First-principles data

CuAgYLa [P4mm], (110) surface, 10.0 Å thick film
functional: GGA-PBEsol
specific surface energy: 0.95 J/m²

PdCoSi4 [R-3m], (11-20) surface, 5.8 Å thick film
functional: GAM
remark: doubtful: it includes the strain energy of another functional's geometry
specific surface energy: 1.49 J/m²

Y2SrTe4 [P2/m], point defect V(Y)^{0} (site 1 of 2), 28 atoms per supercell
functional: GGA-PBEsol
calculated widest gap in the density of states around EF: 0.397 eV
calculated energy separation between the highest filled and lowest empty states: 0.000 eV

Ag3Au [C2/m], (010) surface, 4.3 Å thick film
functional: GGA-PBEsol
remark: doubtful
electron work function: 4.66 eV

α-MoO3 [Pnma], Pd substituting for Mo, 12.5% Pd
functional: r²SCAN
total magnetic moment per cell: 2 μ_B
maximum site-projected spin moment: 0.846 μ_B

CrScS3 [R-3], point defect Lu(Sc), substituted fraction x = 1/6
functional: GGA-PBEsol
calculated widest gap in the density of states around EF: 0.555 eV
calculated energy separation between the highest filled and lowest empty states: 0.555 eV

Al2CaO4 [P21/m], point defect Rh(Ca), substituted fraction x = 1/4
functional: r²SCAN
ΔE_sub: 7.53 eV

Pd6ScLa [P4/mmm], point defect V(Sc)^{0}, 32 atoms per supercell
functional: HSE
near-Fermi-level density of states (DOS, window half-width ≈ 0.4 eV): 0.333 states/eV per atom

AlInSe3 [R3m], ultrathin sheet, number of layers: 2
functional: rVV10
remark: doubtful
electron work function: 6.16 eV

In5Ag12Au2, (100) slab, about 13 Å thick, orientation given in the ordered crystal's axes, with palladium in place of the outermost indium
functional: HSE
calculated bandgap: 0.00 eV

PtCaSiGe2 [I4mm], (100) surface, 13.1 Å thick film
functional: GGA-PBEsol
near-Fermi-level density of states (DOS, window half-width ≈ 0.2 eV): 0.358 states/eV per atom

AgFrS [Cmcm]
functional: LDA
remark: doubtful: it includes the strain energy of another functional's geometry
ΔHf: -0.65 eV/atom

TaLaO4 [I41/a], (001) surface, 8.6 Å thick film
functional: GGA-PBEsol
calculated bandgap: 4.22 eV

VTiMnS4 [Cm], (010) surface, 6.5 Å thick film
functional: r²SCAN
total magnetic moment per atom: 1.14 μB/atom

hcp Co [P63/mmc], point defect Hf(Co), substituted fraction x = 1/36
functional: r²SCAN+rVV10
remark: doubtful
total magnetic moment per cell: 59.6 μ_B

BiCu3S4 [Pmn21], (010) surface, 13.0 Å thick film
functional: GGA-PBEsol
near-Fermi-level density of states (DOS, window half-width ≈ 0.2 eV): 0.727 states/eV per atom

CdMn7O12 [Im-3], point defect V(Mn)^{0} (6-fold site), 40-atom cell, μi = μi(pure element)
functional: SOGGA
remark: doubtful: it includes the strain energy of another functional's geometry
formation enthalpy: 2.86 eV

Ga2Ti6C [Fm-3m], (111) surface, 18.7 Å thick film
functional: GGA-PBEsol
calculated bandgap: 0.00 eV

TiSe2 [Fd-3m], (001) surface, 7.5 Å film
functional: GGA-PBEsol
electron work function: 5.40 eV

GeAs2 [Pbam], sheet, 1 layer
functional: HSE06+D3(BJ)
calculated bandgap: 1.84 eV
observed: bulk GeAs2 (orthorhombic GeAs2 type, Pbam): band gap = 1.06 eV

FeSrO2Cl [C2/m], point defect V(O)^{0} (3-fold site), 30-atom cell, μi = μi(pure element)
functional: GGA-PBEsol
remark: not the ground state
formation enthalpy: 3.08 eV

VTiC [I-4m2], (100) surface, 6.2 Å thick film
functional: GGA-PBEsol
electron work function: 3.84 eV

ZrHfGe2O8 [P-1]
functional: r²SCAN+rVV10
remark: doubtful: it includes the strain energy of another functional's geometry
ΔHf: -2.82 eV/atom

Mg3Zn8Sn [P3m1]
functional: r²SCAN+D3(BJ)
near-Fermi-level density of states (DOS, window half-width ≈ 0.4 eV): 0.265 states/eV per atom

In3YMg2 [C2/m], point defect Zn(In) (next to 4 In, 4 Mg and 4 Y), substituted fraction x = 1/18
functional: GGA-PBEsol
ΔE_sub: 0.46 eV

Hf2S2SeTe [P1], point defect Li(i)^{0}, 24-atom cell, μi = μi(pure element)
functional: rVV10
remark: doubtful: it relaxed to a cell whose proportions differ from the given one's by over 8%
formation enthalpy: -1.40 eV

NiYLa2 [Pnma], point defect La(i)^{0}, 32-atom cell, μi = μi(pure element)
functional: GGA-PBEsol
formation enthalpy: 1.93 eV

InCuAgMg [F-43m], point defect Zn(In), substituted fraction x = 1/8
functional: HSE
near-Fermi-level density of states (DOS, window half-width ≈ 0.4 eV): 0.177 states/eV per atom

Sn3Co2La9 [P-3m1]
functional: vdW-DF3-opt1
near-Fermi-level density of states (DOS, window half-width ≈ 0.4 eV): 0.881 states/eV per atom

Cu5Au4Pt [P4/mmm], (110) surface, 7.9 Å thick film
functional: EAM (force field)
specific surface energy: 1.51 J/m²

Co2Ag [P-3m1]
functional: r²SCAN
near-Fermi-level density of states (DOS, window half-width ≈ 0.2 eV): 0.630 states/eV per atom
near-EF spin polarization: -57.38 %
maximum site-projected spin moment: 1.995 μ_B

YSc7N8 [P4/mmm], C substituting for N (site 3 of 5), 12.5% C
functional: PBE0
calculated energy separation between the highest filled and lowest empty states: 0.000 eV